Calculated properties

* 4H-carborundum, substitutional Nb impurity at the Si site, 4H polytype, charge -1, spin 1, on the quasi-cubic site of Si, about C3v symmetry, nucleus: Si with 4 C at 1.88 to 1.90 Å, 4.52 Å from the atom with the most spin, mean of 3 alike: PBEsol on HSE06 geometries atomic spin population (Voronoi partitioning) 0.003 electrons
* substitutionally W-doped MgZnO$_{2}$ (Pmc21), W_Mg on 3.12% of the Mg sites, 6.6×10²⁰ cm⁻³, ordered alloy, periodic neutral dopants, undoped r2SCAN lattice, site symmetry m, no SOC: LAK on r2SCAN geometries (remark: not checked against measurements; another form is close in energy, and other methods may prefer it) total magnetization per dopant atom 2.87 μ_B, atom-resolved magnetic moment M(W) 1.89 μ_B, magnetic moment on the atoms neighboring W 0.29 μ_B
* amorphous InGaZnO4 (cooled at 270 K/ps), Ga atom (bonded to 4 O; 3.39 Å from the defect) at two interstitial H from a split H2 (charge 0; as one H on metal and a hydroxyl; the metals nearest to either H are Zn at 1.7 Å, In at 2.1 Å, Zn at 2.5 Å, Zn at 2.5 Å and In at 2.7 Å): LAK on r2SCAN geometries (remark: such values missed their lab check; a learned potential made the glass) ⁷¹Ga quadrupole coupling constant (C_Q) -16.9 MHz
* gas-phase reaction Cu[MeC(NMe)2] + CH$_{3}$ → Cu(CH$_{3}$NC(CH$_{2}$)NCH$_{3}$) + CH$_{4}$, Me-amd: N,N'-dimethylacetamidinate: CCSD(T)//ωB97X-D3(BJ) (remark: the same calculation in ωB97M-V missed its lab check on transition metals' reaction enthalpies) 298 K reaction enthalpy -33.3 kJ mol⁻¹
* the gas-phase dissociative electron attachment e⁻ + TaCl4(hfac) → TaCl3(hfac) + Cl⁻, hfac: hexafluoroacetylacetonato: B2GP-PLYP-D3(BJ)//ωB97X-D3(BJ) (remark: not checked against measurements) thermochemical threshold at 0 K -0.11 eV
* first saddle point on the reaction path for Al–N bond rupture by H3PO4 in water-solvated AlCl2(H2O)-NHAl(OH)2(H2O) (cluster model for AlN), 3 further explicit waters, etchant at 1 mol/L, a path on which the metal first binds the new group; at this point: Al-O forms: ωB97M-V/SMD//B3LYP-D4 Wiberg bond order (WBO) of the aluminum–nitrogen bond to the leaving group 0.50, IAO net charge q(Al) of the central atom 1.20 e, IAO atomic charge on the departing N atom -1.03 e, WBI(Al–O, forming) 0.14
* SiH$_{2}$Cl$_{2}$* → SiHCl$_{2}$* + H* on Si-terminated tetragonal WSi$_{2}$(112) with 14.5 preadsorbed Si atoms/nm², supercell area of 1.24 nm²: rev-vdW-DF2 (remark: this method missed its lab check on clean surfaces' barriers; the surface itself rearranges; the layer rearranges into a lower form than its reference; an adsorbed state may be short-lived; the search may have missed a lower arrangement of the layer) transition-state energy relative to the adsorbed reactant 0.32 eV
* a bilayer of α-In2Se3-type In2S3 (fourfold side down) on α-In2Se3-type In2S3 (fourfold side up) sliding from AcBbA BcCaB to AcBbA CaAbC stacking, under a vertical pressure of 8 GPa, sites lettered from the bottom, anions in capitals: LDA (remark: not checked against measurements; a layer's own planes slip at some shifts, so it may keep its form only by symmetry) in-plane lattice constant held at the single-layer value 3.824 angstrom, change in the electrostatic potential jump, upper minus lower vacuum -64.4 mV, switchable 2D sheet polarization (half the size of the change in dipole per area normal to the plane) 0.285 pC/m
* SiOₓ glass (x = 1.5, simulated as Si$_{44}$O$_{66}$), reaction Si-Si + H2 → Si-H + H-Si of one molecule with one Si-Si bond, lowest identified by screening such bonds: rev-vdW-DF2 on r2SCAN+rVV10 geometries (remark: barely checked against measurements; the glass is a bond-switching model; probably about 0.2 eV too low, to judge by coupled cluster on molecules) E(TS) − E(free molecule) − E(empty glass) 1.80 eV
* zinc blende gallium(III) arsenide in F$\bar{4}$3m, vacancy-Si pair (V$_{\mathrm{As}}$–Si$_{\mathrm{As}}$), charge +1, spin 1/2, about Cs symmetry, nucleus: Ga with 3 As at 2.45 to 2.46 Å, with the most spin: HSE06 (remark: this charge is never the stable one; the isotropic part lacks core polarization) A$_{iso}$(⁶⁹Ga) 787 MHz, Ga-69 dipolar hyperfine constant A$_{dip}$ (A∥ = A$_{iso}$ + 2A_dip) 70.0 MHz
* La on Zr's site in amorphous Ni50Zr50, mean over sites: PBEsol on r2SCAN geometries (remark: not checked against measurements; a learned potential made the glass; only 2 sites gave a value) energy of substitution with La and Zr chemical potentials taken from the bulk elements 0.82 eV
* a-Ga-Zn-O (cation ratio Ga:Zn = 2:1), O atom (bonded to 2 Ga and 1 Zn; 3.17 Å from the defect) at an O vacancy (charge 0; the missing O was bonded to 2 Ga and 1 Zn; nearest metals Ga at 1.4 Å, Zn at 1.7 Å, Ga at 1.8 Å, Zn at 3.3 Å and Ga at 3.5 Å): HSE06 on r2SCAN geometries (remark: such values missed their lab check; a learned potential made the glass) ¹⁷O quadrupole coupling constant (C_Q) 4.81 MHz
* sphalerite zinc telluride, vacancy-Al pair (V$_{\mathrm{Te}}$–Al$_{\mathrm{Zn}}$), charge +1, Cs symmetry, local vibrational mode: the 3rd highest of 4: PBEsol at r2SCAN's lattice (remark: the structure may be metastable in r2SCAN) ω$_{harm}$ (64-site cell, 1 k-point) 226 cm-1
* activated complex in the gas-phase protolytic reaction between Sn(CH$_{3}$)$_{2}$Cl$_{2}$ and HCl that yields Sn(CH$_{3}$)Cl$_{3}$ and CH$_{4}$, reaction path with 2S+1 = 1: ωB97X-D3(BJ) imaginary frequency magnitude 1159 cm-1, Hirshfeld group charge Q of the atoms originating from the first reactant 0.18 e
* V_O near the a-SiO$_{2}$/a-InGaZnO$_{4}$ interface, d$_{int}$ = 2.2 Å (in a-InGaZnO$_{4}$, from interface #2): r2SCAN (remark: one site in one model; one charge is only metastable; includes a wider rearrangement of the stack; an unsure charge correction; a lower structure may be missing; the same calculation in HSE06 missed its lab check) ε(+2/+1) − E$_{VBM}$, a-InGaZnO$_{4}$ 2.55 eV
* bare Pd(111), ordered monolayer of the carboxylic acid C7H6O2 (R-COOH → RCOO* + ½ H2, R = phenyl), 5.09 molecules per nm², 2 per cell: rev-vdW-DF2 (remark: not checked against measurements; r2SCAN+rVV10's magnetism here may be an artefact) bare-substrate work function 5.59 eV
* mono-H-terminated diamond(100)-(2×1) with one H per dimer atom, etch step (*C)2(*CH)CH + HF(g) + HF(g) → (*C)2(*CH)CF + HF(g) + H2(g) (HF replacing H, with a second HF as the proton's relay), cell area 1.01 nm²: r2SCAN+rVV10 length of the newly formed C–F bond in the product 1.40 angstrom
* perovskite BaTiO3 with 1 La for Ba and 1 N for O in 8 formula units, lowest arrangement found, stress-free, space group Cm, pseudocubic axes a ≤ b ≤ c: PBEsol (remark: not checked against measurements; the cell is polar, so this may be a frozen ferroelectric's response; includes local shifts around the defects) ionic polarization calculated from formal charges 22.1 μC cm⁻²
* polar orthorhombic (Pca21) ZrO2 with Mg on 3.12% of the cation sites, compensating vacancies on 1.56% of the O sites and uncompensated vacancies on 3.12% of the O sites, stress-free, one quasi-random Zr31MgO61 cell, uniform polarization reversal with oxygen crossing the cation planes, through Pbcm: r2SCAN+rVV10 average anion displacement relative to the cations 0.730 angstrom, anion effective charge Z$_{eff}$ averaged over its displacement -1.99 e
* HfSiO4 in I41/amd, Ti on Hf's site, net spin 0 μB at charge 0 and 1 μB at charge -1: HSE06 (remark: such values missed their lab check) relaxation energy in charge state 0, from the equilibrium geometry of charge state -1 0.95 eV, Huang–Rhys factor S for relaxation in charge state 0 from the geometry of charge state -1 16, effective harmonic phonon energy of the q = 0 potential energy curve in the 0/-1 configuration coordinate diagram 49 meV, relaxation energy in charge state -1, from the equilibrium geometry of charge state 0 0.97 eV, Huang–Rhys factor S for relaxation in charge state -1 from the geometry of charge state 0 17, effective harmonic phonon energy of the q = -1 potential energy curve in the 0/-1 configuration coordinate diagram 49 meV
* PdSi in Pnma: PBEsol + non-self-consistent spin-orbit coupling on rescaled r2SCAN geometries (remark: not checked against measurements) bulk ballistic G/A along [001] (T = 300 K) 0.462 ×10¹⁵ S/m²
* Ta in P42/mnm, interstitial C, most stable site, C next to 7 Ta, C taken from diamond: RPBE on rescaled r2SCAN geometries (remark: the same calculation in r2SCAN missed its lab check on heats of solution) dissolution energy neglecting zero-point vibrations -0.73 eV
* reaction Ni(CH2CHCH2)(Cp)* → Ni(Cp)* + CH2CHCH2* on Ni/Si-terminated NiSi(111) precovered with 1.9 (Cp) per nm², supercell area of 1.54 nm²: r2SCAN+rVV10//rev-vdW-DF2 (remark: the same calculation in rev-vdW-DF2 missed its lab check on clean surfaces' barriers; the clean surface was searched harder than the layer; DFT didn't follow the whole path; the clean surface's cell may differ in width; it binds differently on the clean surface) TS energy shift, covered minus clean surface, gas-referenced -0.11 eV
* the reaction Rh(Me-amd)(CO)2* → Rh(CH3NC(CH3)NCH2)(CO)2* + H* on Rh(111) precovered with 10.2 O per nm², 1.57 nm² cell, Me-amd: N,N'-dimethylacetamidinate: r2SCAN+rVV10//rev-vdW-DF2 (remark: the same calculation in rev-vdW-DF2 missed its lab check on clean surfaces' barriers; the slab's lower magnetic state isn't used) transition-state energy relative to the adsorbed reactant 1.14 eV
* beta-Ga2O3 in C2/m, C on O's site next to a vacancy of O, on the O site with 3 Ga neighbours at a mean 1.91 Å and the O site with 4 Ga neighbours at a mean 2.01 Å, net spin 1 μB at charge -1 and 0 μB at charge -2, in a metastable form at charge -2: HSE06 (remark: one charge is never the lowest (negative U); the host also self-traps holes; such values missed their lab check) photoluminescence linewidth at 0 K for recombination of a valence-band hole with the defect in charge state -2 0.48 eV
* bare a-Al$_{2}$O$_{3}$, surface O atom (bonded to 2 Al, and to In of the adsorbate; 0.1 Å above the adsorbate-free surface's top heavy atom) beside reacted InMe3 (split into C2H6In (on O) and CH3 (on Al)), adsorption density 0.90 nm⁻²: HSE06 ΔSCF on r2SCAN+rVV10 geometries (remark: its lab check passed, but had no case like this; one small patch, and a learned potential made the glass; other products may be lower) O 1s binding energy (referenced to the vacuum level of the adsorbate-free surface, calibrated to one measured line) 535.96 eV, O 1s BE shift from the substrate signal -0.87 eV
* amorphous In-Zn oxide (In:Zn = 1:1), O atom (bonded to 2 In and 2 Zn; 3.95 Å from the defect) at interstitial H (charge +1; as a hydroxyl; nearest metals In at 2.6 Å, In at 2.7 Å, In at 2.8 Å, Zn at 3.0 Å and In at 3.1 Å): LAK on r2SCAN geometries (remark: such values missed their lab check; a learned potential made the glass) ¹⁷O quadrupole coupling constant (C_Q) -1.89 MHz
* MoF$_{6}$ on NH/Mo(321) at a precoverage of 10.8 NH/nm², supercell area of 1.11 nm²: rev-vdW-DF2 shortest interfacial F–Mo bond, adsorbate F to surface Mo 2.26 angstrom, longest intra-adsorbate Mo-F bond length 2.03 angstrom
* pentamolybdenum trisilicide (Mo$_{5}$Si$_{3}$) in I4/mcm, W$_{5}$Si$_{3}$-type crystal, [001] tensile test, cell otherwise free to relax: r2SCAN (remark: past the first instability in r2SCAN) volume strain ε$_{V}$ in tension at ε = 25% 13.3 %, volume strain ε$_{V}$ in tension at ε = 27.5% 14.8 %, volume strain ε$_{V}$ in tension at ε = 30% 16.2 %, volume strain ε$_{V}$ in tension at ε = 32.5% 17.7 %, volume strain ε$_{V}$ in tension at ε = 35% 19.3 %, volume strain ε$_{V}$ in tension at ε = 37.5% 20.7 %
* reaction Ni(CH2CHCH2)2* → Ni(CH2CHCH2)* + CH2CHCH2* on Ni-terminated δ-Ni2Si(100) (axes b < a < c) precovered with 6.7 CH3 per nm², supercell area of 1.05 nm²: harmonic transition-state theory on RPBE//rev-vdW-DF2 (remark: the layer rearranges into a higher form than its reference, and a lower one may exist; DFT didn't follow the whole path; may be too fast, as any rise to the separated fragments isn't counted) log₁₀ of the reaction probability per gas-surface collision at 300 °C, without blocking by the layer -32.9
* cleavage of the Si–C bond in Si(OH)$_{2}$F-CH$_{3}$, a molecular model of low-k organosilicate glass, by the NH$_{2}$O⁻ ion in water, associative pathway, 3 additional explicit waters, etchant concentration 1 mol/L: ωB97M-V/SMD//B3LYP-D4 (remark: this method missed its lab check; B3LYP-D4 and ωB97M-V disagree, so the saddle may be misplaced) contribution of the gas-phase electronic energy to Δ‡G at T = 25 °C 185.5 kJ mol⁻¹, contribution of implicit solvation to the free energy of activation at 25 °C -38.2 kJ mol⁻¹, ZPE contribution to ΔG‡ at 25 °C -9.9 kJ mol⁻¹, thermal enthalpy component of the free energy barrier at 25 °C -2.8 kJ mol⁻¹, activation entropy term −TΔS‡ at 25 °C 9.5 kJ mol⁻¹
* amorphous In-Ga-Zn oxide (In:Ga:Zn = 3:2:1), O atom (bonded to 3 In and 1 Ga; 2.73 Å from the defect) at an O vacancy holding two H (charge 0; as two H on metals; the missing O was bonded to 2 In and 1 Ga; nearest metals Ga at 2.0 Å, In at 2.0 Å, In at 2.2 Å, Ga at 3.2 Å and Ga at 3.4 Å): LAK on r2SCAN geometries (remark: such values missed their lab check; a learned potential made the glass) ¹⁷O quadrupole coupling constant (C_Q) 2.55 MHz